Calculated properties

aqueous reaction of water with the InP model cluster InCl2(H2O)-PH2 that breaks the In–P bond, extra explicit H2O: 3, medium: pure water, reaction: hydrolysis; LC-ωPBE-D3(BJ)/SMD//B3LYP-D4 (remark: this method missed its lab check; includes the metal's uptake of water; the metal may hold too few waters); Gibbs free energy of the reactant complex relative to the separated reactants at 25 °C: 3.5 kJ mol⁻¹; TS1 Gibbs energy minus the sum of the isolated reactant Gibbs energies (H transfer, T = 25 °C): 65.6 kJ mol⁻¹; free-energy change at 25 °C from the separated reactants to the intermediate with the bond unbroken and no new group besides water on the metal: 19.4 kJ mol⁻¹; ΔG(isolated reactants → transition state 2) for cleavage of the In–P bond at 25 °C: 35.4 kJ mol⁻¹; ΔG of the product complex vs. separated reactants (25 °C): 28.7 kJ mol⁻¹
bare Rh(111) surface, C atom (in C2H5S; bonded to 2 H, C and S) of reacted EtSH (split into C2H5S (on Rh) and H (on Rh)), surface concentration Γ = 1.01 nm⁻²; r²SCAN ΔSCF on r²SCAN+rVV10 geometries (remark: not checked against measurements; other products may be lower); core-level C 1s binding-energy shift (relative to C bonded to 2 H, C and S in gaseous EtSH, after adding the adsorbate-free surface's work function): -1.50 eV; initial-state part of the C 1s shift (relative to C bonded to 2 H, C and S in gaseous EtSH, after adding the adsorbate-free surface's work function): 1.37 eV; final-state (screening) part of the C 1s shift (relative to C bonded to 2 H, C and S in gaseous EtSH, after adding the adsorbate-free surface's work function): -2.87 eV
gaseous Al(C16H27N2)(Me)2 (C16H27N2 has SMILES CC(C)(C)C[N-]c1ccccc1NCC(C)(C)C), from the crystal with space group P-1, 2 formula units per primitive cell; rev-vdW-DF2; electric dipole moment: 3.24 D; d_avg(Al–N): 1.967 Å; d_avg(Al–C): 1.979 Å
cubic diamond (carbon), Sc on a lattice site, q = +1, no scattering by free electrons or holes; HSE06 (partly with r²SCAN force constants) + T-matrix and Boltzmann transport (remark: the same calculation in r2SCAN missed its lab check on dopants that give free carriers; rough, as its electronic state depends on the k-points); lattice thermal conductivity κL (300 K, 1e17 defects/cm³): 2590 W m⁻¹ K⁻¹; κph (T = 300 K, n_def = 1 × 10¹⁸ cm⁻³): 2400 W m⁻¹ K⁻¹; κL at room temperature with 1 × 10¹⁹ defects/cm³: 1550 W m⁻¹ K⁻¹; κL at room temperature with 1 × 10²⁰ defects/cm³: 533 W m⁻¹ K⁻¹
non-crystalline Ga-Zn oxide of metal composition Ga:Zn = 5:1, Zn atom (bonded to 4 O; 2.84 Å from the defect) at interstitial H (charge +1; as a hydroxyl; nearest metals Zn at 2.4 Å, Ga at 2.6 Å, Ga at 2.6 Å, Zn at 2.8 Å and Zn at 2.8 Å); r²SCAN (remark: such values missed their lab check; a learned potential made the glass); ⁶⁷Zn quadrupole coupling constant (C_Q): 17.8 MHz; asymmetry parameter η of the electric field gradient tensor: 0.24
the gas-phase dissociative ionization e⁻ + VBr3 → VBr2 + Br⁺ + 2 e⁻; r²SCAN-D4//ωB97X-D3(BJ) (remark: not checked against measurements); reaction threshold energy from thermochemistry at 0 K: 14.96 eV
the reaction Ti(CH3)(Cp)* → Ti(CH3)* + (Cp)* on Si-terminated C54-TiSi2(111); optB88-vdW//rev-vdW-DF2 (remark: the same calculation in rev-vdW-DF2 missed its lab check); activation barrier relative to the adsorbed reactant: 1.37 eV
an 8-layer stack of MoSe2 in AbA BcB CaC AbA BcB CaC AbA BcB stacking, sites lettered from the bottom, anions in capitals; HSE06 on r²SCAN+rVV10 geometries (remark: not checked against measurements); computed energy gap: 1.33 eV
non-crystalline In-Ga oxide of metal composition In:Ga = 1:5, In atom (neighbours O at 2.06, 2.08, 2.10 and 2.27 Å; nearest metal Ga at 3.02 Å; 1.94 Å from the defect) at an O vacancy (charge +1; the missing O was bonded to 1 In and 2 Ga; nearest metals Ga at 1.7 Å, In at 1.9 Å, Ga at 2.3 Å, Ga at 3.2 Å and Ga at 3.4 Å); LAK on r²SCAN geometries (remark: not checked against measurements; a learned potential made the glass; the isotropic part lacks core polarization; this form is never the stable one in HSE06); a_iso(¹¹⁵In): 1074 MHz; principal value of A(¹¹⁵In) with the smallest magnitude: 1019 MHz; A_mid(¹¹⁵In) (hyperfine principal value of intermediate magnitude): 1028 MHz; principal ¹¹⁵In hyperfine coupling constant of greatest magnitude: 1174 MHz
wurtzite gallium nitride in P63mc, Cd on the Ga site; DD-RSH-CAM (remark: this method missed its lab check on levels); 300 K emission peak width (FWHM) for capture of a CBM electron by the 0 charge state: 0.44 eV
rutile tin dioxide, Zr on the Sn site, zero net charge; PBEsol; smallest eigenvalue of the on-site force-constant matrix of Zr: 14.0 eV/Å²; on-site IFC of Zr (intermediate axis): 20.2 eV/Å²; Zr self-force constant along the stiffest principal axis: 26.2 eV/Å²
AlCl3 adsorbed on bare amorphous HfO2, coverage 0.84 per nm², intact; rev-vdW-DF2//r²SCAN+rVV10 (remark: not checked against measurements; one small patch, and a learned potential made the glass); binding energy relative to ½ Al2Cl6 (negative = more stable than ½ Al2Cl6): -2.65 eV
reaction Mo((CH3)3CN)2(N(CH3)2)2(NH3)* → Mo((CH3)3CN)2(HN(CH3)2)(N(CH3)2)(NH2)* on Mo/N-terminated β-Mo2N(001); r²SCAN+rVV10//rev-vdW-DF2 (remark: this method puts whole depositions too far uphill; the program warned about an electronic state); reaction energy relative to isolated adsorbed species, without coadsorbate interactions: 0.10 eV
amorphous gallium zinc oxide (1:5 Ga:Zn) with one O replaced by Cl, former O site (4 × Zn, originally 1.96, 2.00, 2.02, 2.03 Å), EF at CB edge, vs. 1/2 Cl2 and 1/2 O2; HISS (remark: a learned potential made the glass; not checked against measurements; one site in one model; the ion has left its site, so it's more like an interstitial near a neutral vacancy); formation energy in charge state -1: 3.29 eV
bare Mo(110), reaction PhSH → S* + C6H5* + H* (in which further bonds part too; PhSH = benzenethiol), 1.12 nm² cell, gas at 10 Pa; transition-state theory on optB88-vdW//r²SCAN+rVV10 (remark: r2SCAN+rVV10 missed its lab check on sticking probabilities; other bonds change too; with estimated vibrations); log10(r_net / s⁻¹) per site at 150 °C, competing reactions neglected: 4.4; log10(r_net / s⁻¹) per site at 250 °C, competing reactions neglected: 4.3; log10(r_net / s⁻¹) per site at 350 °C, competing reactions neglected: 4.3; log10(r_net / s⁻¹) per site at 450 °C, competing reactions neglected: 4.3
the gas-phase dissociative ionization e⁻ + Si(iPr)Cl2 → SiCl2 + iPr⁺ + 2 e⁻; r²SCAN-D4//ωB97X-D3(BJ) (remark: not checked against measurements); reaction threshold energy from thermochemistry at 0 K: 9.22 eV
aluminum nitride in P63mc, cleavage along the (10-10) plane, wurtzite phase, interplanar distance 1.79 Å at the cut, each surface terminated by Al and N; r²SCAN; normal traction Tn at rigid opening δ = 0.15 Å: 28.6 GPa; normal traction Tn at rigid opening δ = 0.3 Å: 41.0 GPa; normal traction Tn at rigid opening δ = 0.45 Å: 44.5 GPa; normal traction Tn at rigid opening δ = 0.6 Å: 43.3 GPa; normal traction Tn at rigid opening δ = 0.8 Å: 38.3 GPa; normal traction Tn at rigid opening δ = 1.05 Å: 30.1 GPa
amorphous SiO2 with 4.1 OH/nm², reaction O-[C3H9Si]* + Zr(NMe2)4 → O-Zr(NMe2)3* + [C3H9Si]NMe2 (Zr(NMe2)4 = tetrakis(dimethylamido)zirconium) at a full inhibitor layer of (dimethylamino)trimethylsilane (bound by SiMe3(NMe2) + H* → SiC3H9* + C2H7N; 2.8 per nm²), less one molecule per cell,, 10 Pa gas pressure, 1.45 nm² cell; transition-state theory on optB88-vdW//r²SCAN+rVV10 (remark: not checked against measurements; one patch of a glass that a learned potential made; the slab has a lower form; with estimated vibrations); log10(r_net / s⁻¹) per site at 150 °C, competing reactions neglected: -21.9; log10(r_net / s⁻¹) per site at 250 °C, competing reactions neglected: -18.8; log10(r_net / s⁻¹) per site at 350 °C, competing reactions neglected: -16.6
gas-phase Ta(NH2)2⁺ production via e⁻ + Ta(NH2)3 → Ta(NH2)2⁺ + NH2 + 2e⁻; ωB97M-V//ωB97X-D3(BJ) (remark: not checked against measurements; a ground state's spin is unsure); reaction threshold energy from thermochemistry at 0 K: 10.76 eV
IGZO in P2/m, complex of a Ga antisite on the Zn site and a native O interstitial, Ga and Zn ordered in rows, charge 0, spin 1/2, about C1 symmetry, nucleus: O with 2 Ga at 1.81 to 1.88 Å, part of the defect and with the most spin; DD-PBE0 on HSE06 geometries (remark: this charge is never the stable one); a_iso(¹⁷O): -55.2 MHz; ¹⁷O anisotropic HFCC A_aniso (A∥ = A_iso + 2A_aniso): -91.4 MHz; N↑ − N↓ in the atom's Voronoi cell: 0.550 electrons
TiF2* + H* → TiF* + HF* step on the (0001) surface of Ti5Si3 with mixed Si/Ti termination; RPBE//rev-vdW-DF2 (remark: its magnetic state may differ from rev-vdW-DF2's; the program warned about an electronic state); activation barrier with respect to the separately adsorbed reactants: 2.96 eV
amorphous In-Ga-Zn-O (In:Ga:Zn = 4:2:3), In atom (bonded to 5 O; to 6 O without the defect; 3.09 Å from the defect) at an O vacancy holding two H (charge 0; as two H on metals; the missing O was bonded to 2 In and 2 Ga; nearest metals Ga at 1.7 Å, Ga at 2.2 Å, In at 2.4 Å, In at 2.4 Å and Zn at 3.6 Å); HSE06 on r²SCAN geometries (remark: such values missed their lab check, which had only other elements; a learned potential made the glass); ¹¹⁵In nuclear quadrupole coupling constant (C_Q): -194 MHz
(100)-oriented β-ZrF4 surface, reaction Zr* + 4 F* + 2 SiCl4(g) → Zr vacancy + ZrF2Cl2(g) + 2 SiFCl3(g) at a top Zr atom (originally bonded to 6 F), 1.54 nm² supercell; rev-vdW-DF2//r²SCAN+rVV10 (remark: r2SCAN+rVV10 missed its lab check on which materials etch); overall reaction energy per atom removed: 2.06 eV
H-covered Si(001)-2×1, strained by +3.0% in its plane, reaction Si2H6(g) + H* → SiH3* + SiH4(g) (exchange with a surface group; the molecule's Si atom gives one of its own H atoms to the leaving group, and takes the surface's) at a surface Si atom, 2.51 nm² supercell; HSE06-D3(BJ)//r²SCAN+rVV10 (remark: not checked against measurements); energy barrier measured from the adsorbed state: 1.86 eV; energy of the transition state above the separated reactants: 1.30 eV; reverse activation energy from the adsorbed products: 2.01 eV; overall energy barrier including desorption (largest rise from any state to a later one): 1.86 eV